DFT results

| Formula | Case | Theory | Remark | E_f (q = +1) [eV] | E_f (q = 0) [eV] |
|---|---|---|---|---|---|
| H_i near the a-Al2O3/bixbyite In2O3(001) interface | 1.2 Å into the amorphous Al2O3 from interface 1, bonded to 1 O at charge +1, bonded to 2 In at charge -1, Fermi level at the VBM of bixbyite In2O3, against H2 molecules | hybrid DFT (HSE06) | one site in one model; not checked against measurements | -3.44 | 2.39 |